Calculated properties

[r²SCAN] Ca-doped m-HfO₂ (P21/c), 3.12 cat% Ca, with 1.56% compensating O vacancies, in-plane lattice fixed to the polar phase's (001) plane at -2% biaxial strain, most stable orientation of this phase, one Hf₃₁CaO₆₃ special quasirandom structure (remark: not checked against measurements): short lattice constant of the pseudocubic cell = 4.933 Å, intermediate pseudo-cubic cell parameter = 5.146 Å, maximum pseudocubic lattice parameter = 5.373 Å
[r2SCAN-D4/SMD//B3LYP-D4] aqueous Si-N scission with HF₂⁻ as the etching species (Si(NH₂)₃-N(CH₃)SiH₃ cluster for SiCN), extra explicit waters: 3, etchant: 1 M, mechanism: associative (remark: this method missed its lab check; in ωB97M-V/SMD it lies below a neighboring minimum, so is no barrier from that side): Gibbs energy ΔG of transition state 2 (transfer of hydrogen) relative to the infinitely separated reactants at 25 °C = 22.6 kJ mol⁻¹, free energy of the H-transfer transition state TS3 relative to the isolated reactants at 25 °C = 25.5 kJ mol⁻¹
[LC-ωPBE-D3(BJ)/SMD//B3LYP-D4] aqueous cleavage of the Si-C bond of SiF-CH2 at a corner of the cage Si4(CH2)6, whose other corners bear H (a cluster model of SiC) by acid hydrolysis with H3O⁺, reactants plus 3 explicit H2O, etchant conc. 1 M, direct non-adduct route (remark: this method missed its lab check; probably too high, as the hydronium must stay beside the bond): ΔG(separated reactants → reactant complex) at 25 °C = 34.2 kJ mol⁻¹, Gibbs energy of the transition state relative to the separated reactants (Si-O forms, Si-C breaks and 4 H transfers, 25 °C) = 188.7 kJ/mol, relative Gibbs energy of the post-reaction complex (25 °C, separated reactants as zero) = -22.9 kJ mol⁻¹
[LDA on r2SCAN+rVV10 geometries] Ge_Ga substitutional defect at the 180° DW on (101̄0) in wz-GaN, zigzag IDB*, defect charge +1 e, 1 defect/99 Å² of domain wall, wall constrained to stay flat while moving (remark: not checked against measurements): total barrier to moving the same area of domain wall with no defect present = 3.459 eV
[rev-vdW-DF2//r2SCAN+rVV10] (010)-oriented β-Ga₂O₃ with a hydroxylated surface (5.8 terminal and 5.8 bridging OH/nm² before exchange) on which fluorine has displaced 8.7 OH/nm², reaction OH(surface) + 1/2 F2(g) → F(surface) + 1/2 O2(g) + 1/2 H2(g), simulation cell with a 1.37 nm² cross-section parallel to the surface (remark: not checked against measurements; a rebuilt layer, which a real surface needn't reach): average reaction energy from zero to this coverage = -0.48 eV
[rev-vdW-DF2] solid C7H12Cl3N3Si (SMILES Cl[Si-]1(Cl)(Cl)N2CCC[N+]3=C2N1CCC3), molecular crystal in the P21/c structure, primitive cell of 4 formula units: ⟨Si–Cl⟩ = 2.138 Å, ⟨Si–N⟩ = 1.841 Å, shortest intermolecular chlorine–hydrogen contact distance = 2.71 Å, shortest intermolecular chlorine–carbon contact distance = 3.33 Å, shortest intermolecular Cl···Cl distance = 3.47 Å
[HSE] tetragonal rutile tin dioxide, Mg_Sn, charge +1, spin 3/2, about Cs symmetry, nucleus: Mg with 6 O at 1.96 to 2.22 Å, part of the defect, 2.18 Å from the atom with the most spin (remark: a lower, rearranged state exists; the ground state is unsure; the isotropic part lacks core polarization): ²⁵Mg principal hyperfine coupling constant of smallest magnitude = 1.58 MHz, magnesium-25 hyperfine interaction along the principal axis of second-strongest coupling = 1.60 MHz, largest-magnitude ²⁵Mg A-tensor eigenvalue = 1.69 MHz
[PBE0-D3(BJ)] gas-phase reaction Al(MeCp)Cl2 → AlHCl2 + cyclo[C(CH2)CHCHCHCH] (remark: a bond opens before this saddle, over an unknown barrier): size of the transition state's single imaginary frequency = 416 1/cm, length of the breaking C-H bond in the transition state = 1.929 Å, length of the breaking Al-C bond in the transition state = 2.287 Å, TS Al···H distance (bond formation) = 1.642 Å
[r²SCAN] tetragonal Cu2 Sc1 (I4/mmm) (remark: not checked against measurements): ballistic conductance per unit area across the (001) plane = 0.470 ×10¹⁵ S/m², ballistic conductance per unit area across the (100) plane = 0.533 ×10¹⁵ S/m², ballistic conductance per unit area across the (110) plane = 0.574 ×10¹⁵ S/m², ballistic conductance per unit area across the (101) plane = 0.538 ×10¹⁵ S/m², ballistic conductance per unit area across the (111) plane = 0.568 ×10¹⁵ S/m², direction-averaged specific Sharvin conductance = 0.537 ×10¹⁵ S/m²
[PBEsol on r2SCAN geometries] an extra Ru atom in amorphous W64B20N16, relaxed from the largest voids, mean over sites (remark: the same calculation in r2SCAN missed its lab check; a learned potential made the glass; single hops understate the barrier to diffusion): migration barrier of the lowest-energy single hop, relative to its starting site = 2.03 eV, solution energy at the transition state of the lowest-barrier hop (bulk Ru reference) = 2.53 eV
[ωB97M-V/SMD//B3LYP-D4] reaction of H₃PO₄ with Ga(OH)₂(H₂O)–PH₂ (model compound for GaP) that cleaves the Ga–P linkage in aqueous solution, explicit solvation by 3 further H2O, 1 mol dm⁻³ etchant, mechanism in which the metal first coordinates the new ligand (remark: this method missed its lab check; the metal has fewer neighbors than in many solids, so may react far more easily than its film; the metal may hold too few waters; ωB97M-V's barriers on metals are below measured ones): gas-phase electronic contribution to the activation free energy at 25 °C = 141.9 kJ mol⁻¹, continuum solvation contribution to the Gibbs energy of activation at 25 °C = -57.9 kJ mol⁻¹, contribution of the zero-point energy change to the free energy of activation at 25 °C = -11.8 kJ mol⁻¹, thermal enthalpy part of the Gibbs energy barrier at 25 °C = -2.5 kJ mol⁻¹, entropic contribution (−TΔS‡) to the Gibbs free energy of activation at 25 °C = 5.3 kJ mol⁻¹
[PBEsol on r2SCAN+rVV10 geometries] a free-standing (010) film of 6 cation layers cut from non-polar orthorhombic (Pbcn) Hf0.5Zr0.5O2, indexed on a 4.9 × 5.7 × 5.2 Å cell, Hf and Zr in alternate planes, with 1 H2O taken up on each face per 26 Å² cell (remark: the same calculation in r2SCAN+rVV10 missed its lab check; it may have no barrier to the lower form; only metastable): specific surface energy (mean of both faces, relative to the crystal and free H2O at 0 K) = 0.54 J m⁻², binding energy per adsorbed H₂O relative to the pristine film (negative for favorable binding) = -1.261 eV
[CCSD(T)//ωB97X-D3(BJ)] vapor-phase elimination of atomic H from C₄H₂ to give CHCCC, parent molecule: butadiyne (remark: not checked against measurements): bond dissociation energy D_0 = 5.70 eV
[r2SCAN-D4//ωB97X-D3(BJ)] gaseous CF3CH2OCF2CHF2, name: 1,1,2,2-tetrafluoroethyl 2,2,2-trifluoroethyl ether (remark: this method's mean absolute error is over its lab check's limit): ionization energy without geometry relaxation = 11.65 eV
[RPBE + transition-state theory with r2SCAN vibrations] the Al vacancy on Al-terminated L12 Al3Sc(210), ideal cut, lowest-energy termination (remark: the same calculation in r2SCAN missed its lab check on pure metals' adatoms; its lowest form is 2 × Al vacancy plus Al adatom; a lower path may exist; a lower form of the defect may exist; uses lower magnetic states in which it wasn't relaxed; this ideal face wouldn't be stable in equilibrium): log₁₀(D⊥ / cm² s⁻¹) of the defect at 300 °C, perpendicular to [001] = -12.5
[r²SCAN] an interstitial O2 molecule in amorphous InGaZnO4, at a site beside a void where it rests at charge 0 as a triplet O2 molecule, with O bonded to no metal, and O bonded to Zn at 2.46 Å (remark: a learned potential made the glass; not checked against measurements, and a related check on crystals missed; one site in one model): effective correlation energy U = 0.85 eV
[r²SCAN] free monolayer of h-BN, one impact of a neutral 75 eV Ar atom, incident along the normal, aimed at a point 0.1 Å from the highest B atom, on a line that passes 0.10 Å from B at the top and 1.38 Å from N at the top, slab at 0 K (remark: not checked against measurements; one trajectory, not a mean): total-energy difference, final state (relaxed slab, departed species at rest) minus initial state (undisturbed slab, free projectile) = 16.28 eV
[DD-r2SCAN] zinc blende indium phosphide, V_P, ground-state configuration in each charge state: triply degenerate eigenvalue of the elastic dipole tensor (q = +3, EF = Ev, > 0 for dilatation of the crystal) = 12.5 eV
[RPA+rSE@PBEsol//r2SCAN+rVV10] HfCl4 adsorbed on amorphous Al2O3 with 7.2 OH per nm², coverage 0.90 per nm², intact (remark: not checked against measurements; one small patch, and a learned potential made the glass; the surface is metastable, as it has a lower form; a bond of the surface opens): electronic adsorption energy ΔE_ads, exothermic negative = -2.69 eV
[HSE] amorphous gallium-zinc oxide (2:1 Ga:Zn), O vacancy holding one H (charge 0; as H on metal; the missing O was bonded to 3 Ga; nearest metals Ga at 1.7 Å, Ga at 1.7 Å, Ga at 2.0 Å, Ga at 3.3 Å and Zn at 3.4 Å) (remark: not checked against measurements; a learned potential made the glass): energy relative to the average of the two neighboring charge states (positive if this form is never stable) = 0.78 eV
[r2SCAN+rVV10] monoclinic (P21/c) Hf0.5Zr0.5O2 with Gd on 12.5% of the cation sites and compensating vacancies on 3.12% of the O sites, stress-free, one quasi-random Hf14Zr14Gd4O62 cell: density (ρ) = 7.894 g cm⁻³, effective polar optical phonon frequency = 334 1/cm
[r2SCAN+rVV10] bilayer-stepped 4H-SiC(0001), otherwise H-saturated, reaction F* + H* → HF(g) (recombinative desorption) at two neighbouring atoms of a step's edge (C-F and C-H), cell cross-section 2.62 nm² parallel to the surface (remark: not checked against measurements; its electronic state is in doubt; other bonds change too; the surface rearranged as it relaxed): pre-desorption reaction energy (to adsorbed products) = 2.33 eV, desorption energy E_des (gaseous product) = 0.24 eV
[RPBE//rev-vdW-DF2] the reaction SiHCH3* → CH3* + SiH* on Si-terminated CoSi2(111) (remark: not checked against measurements): ΔE of reaction with adsorbates at infinite separation = 0.01 eV
[r²SCAN] amorphous In-Ga-Zn oxide (In:Ga:Zn = 4:2:3), O atom (bonded to 3 In and 1 Zn; 3.03 Å from the defect) at an O vacancy holding one H (charge +1; as H on metal; the missing O was bonded to 3 In and 1 Zn; nearest metals In at 1.9 Å, Zn at 2.0 Å, In at 2.5 Å, In at 3.1 Å and Zn at 3.5 Å) (remark: not checked against measurements; a learned potential made the glass; without the cell's charged background, about 0.2 eV higher per unit of positive charge; with the core hole its sign may differ): initial-state contribution to the O 1s binding energy shift from the average over O atoms in the defect-free film = -0.27 eV, O 1s BE shift (initial state only, same atom, defective minus pristine) = 0.09 eV